First-principles data

[HSE06+D3(BJ)] α-Bi2SeO5 in Aem2, +1.6% biaxial strain in the (100) plane, other dimensions held: calculated bandgap = 4.1 eV
[DD-r²SCANH] orthorhombic ordered Mg0.4Cd0.2Zn0.4Se in Imm2, orthorhombic: calculated bandgap = 3.1 eV
[TASK] tetragonal Zr-Ti-Pd compound ZrTiPd in I4mm, tetragonal: calculated bandgap = 0.0 eV
[hybrid DFT (HSE06)] tetragonal Cd3WN4 (cadmium tungsten nitride) in I-42m, tetragonal: calculated bandgap = 2.1 eV
[DFT-LDA] triclinic ordered Sn0.625Ge0.375 in P1, triclinic: calculated bandgap = 0.0 eV
[optB88-vdW] monoclinic ordered CdBr1.5Cl1.5 in C2, monoclinic, at 1.5 GPa: calculated bandgap = 1.9 eV
[HISS+SOC] triclinic CaMg3Ta2N6 (calcium magnesium tantalum nitride) in P1, triclinic, on the lattice of CaMg3As2N6: calculated bandgap = 4.7 eV
[evGW0@r²SCAN] ScAlWO6 in P-31c: calculated bandgap = 4.4 eV
[r²SCAN+D3(BJ)] tetragonal Bi2O2Se in I4/mmm, tetragonal, -1% uniaxial strain along [100]: calculated bandgap = 0.9 eV
[optB88-vdW] trigonal Cs2AgRhCl6 (cesium silver rhodium chloride) in P-3m1, trigonal: calculated bandgap = 1.3 eV
[DD-RSH-CAM] trigonal BaMg2SbBi in P3m1, trigonal: calculated bandgap = 1.3 eV
[hybrid DFT (HSE06)] monoclinic ordered ScAl0.25Ga0.75 in Cm, monoclinic, at 5 GPa: calculated bandgap = 0.0 eV
[r²SCAN+SOC] cubic Ca-Y-Rh compound CaYRh2 in Fm-3m, cubic, on the lattice of CaYPt2: calculated bandgap = 0.0 eV
[optB88-vdW] InGa4Sb3Te3 in Pmm2: calculated bandgap = 0.0 eV
[DFT (PBEsol)] chalcopyrite AuInS2: calculated bandgap = 0.0 eV
[DFT-LDA] trigonal CdZn2Se2Te in P3m1, trigonal: calculated bandgap = 0.0 eV
[OFR2] orthorhombic ZnTiO3 (zinc titanium oxide) in Pnma, orthorhombic, on the lattice of ZnZrO3 (remark: doubtful: a control may not isolate what it is meant to, or may not be quite as described): calculated bandgap = 2.2 eV; vs lab value: unstrained ZnTiO3 (R-3): band gap = 3.06 eV
[HISS] Ag4Al3 in Immm: calculated bandgap = 0.0 eV
[MGGAC] tetragonal ordered In0.2Ga0.4Al0.4As in I-4m2, tetragonal, -1.5% uniaxial strain along [110]: calculated bandgap = 1.9 eV
[mBEEF] Ba2CdSeO6 in Fm-3m: calculated bandgap = 0.4 eV
[DFT (r2SCAN)] Ta2V2CN in Pm: calculated bandgap = 0.0 eV
[hybrid DFT (HSE06)] rhombohedral MgLu2GeO6 in R3, rhombohedral, on the lattice of MgIn2GeO6: calculated bandgap = 6.1 eV
[optB88-vdW] orthorhombic Ca-Mg-Au-Ga compound CaMgAu2Ga in F222, orthorhombic: calculated bandgap = 0.0 eV
[HSEsol] tetragonal MgScNO in P4/mmm, tetragonal, at 7.5 GPa: calculated bandgap = 1.8 eV
[PBEsol+U] tetragonal SnCdZn6Se8 (tin cadmium zinc selenide) in P-42m, tetragonal (remark: doubtful: the gap is so narrow that the bands may be crossed or inverted): calculated bandgap = 0.0 eV
[hybrid DFT (HSE06)] orthorhombic Ga2AlAsP4 in Amm2, orthorhombic: calculated bandgap = 0.0 eV
[hybrid DFT (HSE06)] tetragonal ordered ZnS0.75Se0.25 in P-4m2, tetragonal, at 4 GPa: calculated bandgap = 3.2 eV
[r²SCAN+D4] tetragonal ordered BeZn0.5Cd0.5Se2 in I-4, tetragonal: calculated bandgap = 2.8 eV
[DD-r²SCANH+SOC] trigonal LaHfBiO6 (lanthanum hafnium bismuth oxide) in P312, trigonal: calculated bandgap = 4.5 eV
[r²SCAN+SOC] monoclinic Au2Ge2BiSb in Pm, monoclinic: calculated bandgap = 0.0 eV
[DFT (r2SCAN)] orthorhombic Sc2ZrN3 (scandium zirconium nitride) in Immm, orthorhombic, -1% uniaxial strain along [010]: calculated bandgap = 0.0 eV
[hybrid DFT (HSE06)] rhombohedral CrZrCN in R3m, rhombohedral (remark: not the ground state): calculated bandgap = 0.0 eV